DFT results

compound	space group	method	E<sub>mix</sub> (ref. Al<sub>2</sub>BNP<sub>2</sub> and Al<sub>2</sub>BNAs<sub>2</sub>, both Cm) [meV per atom]
Al2BNAsP	Cm	GGA-PBEsol	-4.062